Computed values

harmonic transition-state theory on optB88-vdW//rev-vdW-DF2 gives the dissociation of adsorbed Rh(acac)3 into adsorbed Rh(acac)2 and adsorbed acac on Rh(211) (acac: acetylacetonate) (remark: the same calculation in rev-vdW-DF2 missed its lab check on barriers; DFT didn't follow the whole path) a log10(k_f/s⁻¹) at 200 °C of 1.5, a log10(k_f/s⁻¹) at 300 °C of 3.3, a log10(k_f/s⁻¹) at 400 °C of 4.7, a lg(k_rev/s⁻¹) at 300 °C, site-normalised, unit coverages of -17.1 and a log10 of the reactive sticking coefficient at 300 °C of 0.0.

harmonic transition-state theory on r2SCAN+rVV10//rev-vdW-DF2 gives the reaction Si(CH3)2(N(C(CH3)(NCH3))(CH3))* → Me-amd* + Si(CH3)2* on Ir(111) (Me-amd: N,N'-dimethylacetamidinate) (remark: the same calculation in rev-vdW-DF2 missed its lab check on barriers) a log10(k_f/s⁻¹) at 200 °C of 10.0, a log10(k_f/s⁻¹) at 300 °C of 10.5, a log10(k_f/s⁻¹) at 400 °C of 10.9 and a lg(k_rev/s⁻¹) at 300 °C, site-normalised, unit coverages of 4.4.

harmonic transition-state theory on optB88-vdW//rev-vdW-DF2 predicts that the reaction MoBr* → Mo* + Br* on Mo/N-terminated β-Mo2N(001) (remark: the same calculation in rev-vdW-DF2 missed its lab check on barriers) has a log10(k_f/s⁻¹) at 200 °C of 8.8, a log10(k_f/s⁻¹) at 300 °C of 9.5, a log10(k_f/s⁻¹) at 400 °C of 9.9 and a lg(k_rev/s⁻¹) at 300 °C, site-normalised, unit coverages of 10.7.

harmonic transition-state theory on r2SCAN+rVV10//rev-vdW-DF2 gives the dissociation of adsorbed Ta(CH3O)3(NH) to adsorbed Ta(CH3O)2(NH) and CH3O on N-terminated ε-TaN(10-11) (remark: the same calculation in rev-vdW-DF2 missed its lab check on barriers) a log10(k_f/s⁻¹) at 200 °C of 7.5, a log10(k_f/s⁻¹) at 300 °C of 8.6, a log10(k_f/s⁻¹) at 400 °C of 9.4 and a lg(k_rev/s⁻¹) at 300 °C, site-normalised, unit coverages of -0.3.

harmonic transition-state theory on rev-vdW-DF2 predicts that TiI4(ads) + AlI2(ads) → AlI3(ads) + TiI3(ads) on Al-terminated γ-TiAl(110) (remark: this method missed its lab check on barriers; an adsorbed state has a lower form, perhaps behind a barrier; the path may rise further; a lower minimum lies just before the saddle; only an estimate, as no saddle converged; a reactant or product has no intact minimum; further bonds break past the saddle) has a log10 of the forward rate constant in s⁻¹ at 200 °C, per site at unit coverages of 12.2, a log10 of the forward rate constant in s⁻¹ at 300 °C, per site at unit coverages of 12.2 and a log10 of the forward rate constant in s⁻¹ at 400 °C, per site at unit coverages of 12.2.

harmonic transition-state theory on RPBE//rev-vdW-DF2 predicts that the SiH3N(CH3)2* fragmentation step giving N(CH3)2* + SiH3* on an Mo(321) slab (remark: it probably has a faster way to split) has a log10(k_f/s⁻¹) at 200 °C of 11.7, a log10(k_f/s⁻¹) at 300 °C of 12.0, a log10(k_f/s⁻¹) at 400 °C of 12.2, a lg(k_rev/s⁻¹) at 300 °C, site-normalised, unit coverages of 0.1 and a log10 of the reactive sticking coefficient at 300 °C of 0.0.

harmonic transition-state theory on rev-vdW-DF2 gives the reaction CF2C(O)CCO* → CFC(O)CCO* + F* on Cu(111) (remark: this method missed its lab check on barriers) a log10(k_f/s⁻¹) at 200 °C of 7.0, a log10(k_f/s⁻¹) at 300 °C of 8.1, a log10(k_f/s⁻¹) at 400 °C of 8.8 and a lg(k_rev/s⁻¹) at 300 °C, site-normalised, unit coverages of 6.2.

harmonic transition-state theory on RPBE//rev-vdW-DF2 gives the reaction Al(CH3CH(CH2)CH3)Br2* → Al(CH3CH(CH2)CH3)Br* + Br* on Al/Sc-terminated Al3Sc(111) a log10(k_f/s⁻¹) at 200 °C of 11.3, a log10(k_f/s⁻¹) at 300 °C of 11.4, a log10(k_f/s⁻¹) at 400 °C of 11.5, a lg(k_rev/s⁻¹) at 300 °C, site-normalised, unit coverages of 9.5 and a log10 of the reactive sticking coefficient at 300 °C of -0.4.

harmonic transition-state theory on rev-vdW-DF2 predicts that the reaction (CH3)3CN* → CH3C(CH3)N* + CH3* on Si-terminated hexagonal MoSi2(10-11) (remark: this method missed its lab check on barriers) has a log10(k_f/s⁻¹) at 200 °C of -7.2, a log10(k_f/s⁻¹) at 300 °C of -3.6, a log10(k_f/s⁻¹) at 400 °C of -1.0 and a lg(k_rev/s⁻¹) at 300 °C, site-normalised, unit coverages of -7.9.

harmonic transition-state theory on r2SCAN+rVV10//rev-vdW-DF2 gives CO2(a) → CO(a) + O(a) on the Si-terminated (10-12) face of NbSi2 (remark: the same calculation in rev-vdW-DF2 missed its lab check on barriers; the surface itself rearranges) a log10(k_f/s⁻¹) at 200 °C of 11.3, a log10(k_f/s⁻¹) at 300 °C of 11.6, a log10(k_f/s⁻¹) at 400 °C of 11.7 and a lg(k_rev/s⁻¹) at 300 °C, site-normalised, unit coverages of -2.6.

harmonic transition-state theory on r2SCAN+rVV10//rev-vdW-DF2 predicts that the reaction Ti(N(CH3)2)2Cl2* → Ti(CH3NCH2)(N(CH3)2)Cl2* + H* on N/Ti-terminated TiN(100) (remark: the same calculation in rev-vdW-DF2 missed its lab check on barriers; the barrier may be too low, as DFT didn't follow the whole path) has a log10(k_f/s⁻¹) at 200 °C of -4.2, a log10(k_f/s⁻¹) at 300 °C of -1.0, a log10(k_f/s⁻¹) at 400 °C of 1.3, a lg(k_rev/s⁻¹) at 300 °C, site-normalised, unit coverages of 5.0 and a log10 of the reactive sticking coefficient at 300 °C of 0.0.

harmonic transition-state theory on RPBE//rev-vdW-DF2 gives the reaction CH3NCH* → CH3N* + CH* on Si-terminated C49-TiSi2(021) (axes a < c < b) a log10(k_f/s⁻¹) at 200 °C of 3.7, a log10(k_f/s⁻¹) at 300 °C of 5.3, a log10(k_f/s⁻¹) at 400 °C of 6.4 and a lg(k_rev/s⁻¹) at 300 °C, site-normalised, unit coverages of -2.3.

harmonic transition-state theory on r2SCAN+rVV10//rev-vdW-DF2 gives the reaction W((CH3)3CN)2(N(CH3)2)2* + O* → W((CH3)3CN)2(CH3NCH2)(N(CH3)2)* + OH* on W(110) (remark: the same calculation in rev-vdW-DF2 missed its lab check on barriers) a log10 of the forward rate constant in s⁻¹ at 200 °C, per site at unit coverages of -4.0, a log10 of the forward rate constant in s⁻¹ at 300 °C, per site at unit coverages of -1.1, a log10 of the forward rate constant in s⁻¹ at 400 °C, per site at unit coverages of 1.0 and a lg(k_rev/s⁻¹) at 300 °C, site-normalised, unit coverages of -0.9.

harmonic transition-state theory on RPBE//rev-vdW-DF2 gives the reaction cyclo[CH2CH2CH2CH2CH]* → cyclo[CH2CH2CH2CHCH]* + H* on Si-terminated HfSi(210) (axes b < c < a) a log10(k_f/s⁻¹) at 200 °C of 9.8, a log10(k_f/s⁻¹) at 300 °C of 10.4, a log10(k_f/s⁻¹) at 400 °C of 10.8 and a lg(k_rev/s⁻¹) at 300 °C, site-normalised, unit coverages of 8.6.

harmonic transition-state theory on optB88-vdW//rev-vdW-DF2 predicts that the bond scission step SiClN(C(CH3)(NCH3))(CH3)* → SiN(C(CH3)(NCH3))(CH3)* + Cl* on the Si termination of CoSi2(111) (remark: the same calculation in rev-vdW-DF2 missed its lab check on barriers) has a log10(k_f/s⁻¹) at 200 °C of -1.1, a log10(k_f/s⁻¹) at 300 °C of 1.4, a log10(k_f/s⁻¹) at 400 °C of 3.1 and a lg(k_rev/s⁻¹) at 300 °C, site-normalised, unit coverages of 2.8.

harmonic transition-state theory on r2SCAN+rVV10//rev-vdW-DF2 gives CH2CO(ads) → CHCO(ads) + H(ads) on the Co(0001) surface (remark: the same calculation in rev-vdW-DF2 missed its lab check on barriers) a log10(k_f/s⁻¹) at 200 °C of 11.1, a log10(k_f/s⁻¹) at 300 °C of 11.4, a log10(k_f/s⁻¹) at 400 °C of 11.7, a lg(k_rev/s⁻¹) at 300 °C, site-normalised, unit coverages of 5.2 and a log10 of the reactive sticking coefficient at 300 °C of 0.0.

harmonic transition-state theory on optB88-vdW//rev-vdW-DF2 predicts that the reaction CH2CH* → C2H2* + H* on Al-terminated Al3Ti(110) (remark: the same calculation in rev-vdW-DF2 missed its lab check on barriers) has a log10(k_f/s⁻¹) at 200 °C of 7.0, a log10(k_f/s⁻¹) at 300 °C of 8.1, a log10(k_f/s⁻¹) at 400 °C of 8.8 and a lg(k_rev/s⁻¹) at 300 °C, site-normalised, unit coverages of 7.0.

harmonic transition-state theory on rev-vdW-DF2 predicts that TiCl2* + H* → TiCl* + HCl* on the Si-terminated TiSi(210) surface (b < c < a) (remark: this method missed its lab check on barriers; a stray imaginary mode, so a lower structure may lie near; no saddle was found on the path) has a log10 of the forward rate constant in s⁻¹ at 200 °C, per site at unit coverages of -12.2, a log10 of the forward rate constant in s⁻¹ at 300 °C, per site at unit coverages of -7.2, a log10 of the forward rate constant in s⁻¹ at 400 °C, per site at unit coverages of -3.6 and a lg(k_rev/s⁻¹) at 300 °C, site-normalised, unit coverages of 12.3.

harmonic transition-state theory on optB88-vdW//rev-vdW-DF2 predicts that dissociation of adsorbed CHNH2 into adsorbed CHNH and an adsorbed H atom on Si-terminated MnP-type RhSi(011) (axes b < a < c) (remark: the same calculation in rev-vdW-DF2 missed its lab check on barriers; the barrier may be too low, as DFT didn't follow the whole path) has a log10(k_f/s⁻¹) at 200 °C of 6.1, a log10(k_f/s⁻¹) at 300 °C of 7.2, a log10(k_f/s⁻¹) at 400 °C of 8.0 and a lg(k_rev/s⁻¹) at 300 °C, site-normalised, unit coverages of 5.7.

harmonic transition-state theory on r2SCAN+rVV10//rev-vdW-DF2 predicts that the reaction NH3* → NH2* + H* on Ru(0001) precovered with 1.3 dmpd per nm² (1.59 nm² cell, dmpd: 2,4-dimethylpentadienyl) (remark: the same calculation in rev-vdW-DF2 missed its lab check on clean surfaces' barriers) has a log10(k_f/s⁻¹) at 200 °C of 3.1, a log10(k_f/s⁻¹) at 300 °C of 4.8, a log10(k_f/s⁻¹) at 400 °C of 6.0 and a lg(k_rev/s⁻¹) at 300 °C, site-normalised, unit coverages of 1.1.

harmonic transition-state theory on rev-vdW-DF2 predicts that the reaction Al(EtCp)I2* → Al(EtCp)I* + I* on Al/Ir-terminated IrAl(110) (remark: this method missed its lab check on barriers; the barrier may be too low, as DFT didn't follow the whole path; the barrier may be far too high, as the path may not begin at the reactant's lowest pose) has a log10(k_f/s⁻¹) at 200 °C of 8.0, a log10(k_f/s⁻¹) at 300 °C of 9.0, a log10(k_f/s⁻¹) at 400 °C of 9.7, a lg(k_rev/s⁻¹) at 300 °C, site-normalised, unit coverages of 5.2 and a log10 of the reactive sticking coefficient at 300 °C of 0.0.

harmonic transition-state theory on rev-vdW-DF2 predicts that the reaction Pt(MeCp)(CH3)3* → Pt(MeCp)(CH2)(CH3)2* + H* on Si-terminated PtSi(011) (axes b < a < c) (remark: this method missed its lab check on barriers) has a log10(k_f/s⁻¹) at 200 °C of -2.2, a log10(k_f/s⁻¹) at 300 °C of 0.4, a log10(k_f/s⁻¹) at 400 °C of 2.2, a lg(k_rev/s⁻¹) at 300 °C, site-normalised, unit coverages of -14.1 and a log10 of the reactive sticking coefficient at 300 °C of -9.4.

harmonic transition-state theory on RPBE//rev-vdW-DF2 predicts that the reaction Cu(hfac)(vtms)* → Cu(CF3C(O)CC(CF3)O)(vtms)* + H* on Al-terminated θ-CuAl2(001) (hfac: hexafluoroacetylacetonate, vtms: vinyltrimethylsilane, SiC5H12) (remark: it probably has a faster way to split) has a log10(k_f/s⁻¹) at 200 °C of -8.1, a log10(k_f/s⁻¹) at 300 °C of -4.4, a log10(k_f/s⁻¹) at 400 °C of -1.8, a lg(k_rev/s⁻¹) at 300 °C, site-normalised, unit coverages of 0.2 and a log10 of the reactive sticking coefficient at 300 °C of -13.2.

harmonic transition-state theory on rev-vdW-DF2 gives dissociation of adsorbed CH3C(CH2)NC(CH3)NC(CH3)CH3 into adsorbed CH3C(CH2)NC(CH3)NC(CH2)CH3 and an adsorbed H atom on Ni-terminated δ-Ni2Si(100) (axes b < a < c) (remark: this method missed its lab check on barriers) a log10(k_f/s⁻¹) at 200 °C of 9.8, a log10(k_f/s⁻¹) at 300 °C of 10.4, a log10(k_f/s⁻¹) at 400 °C of 10.8, a lg(k_rev/s⁻¹) at 300 °C, site-normalised, unit coverages of 7.1 and a log10 of the reactive sticking coefficient at 300 °C of 0.0.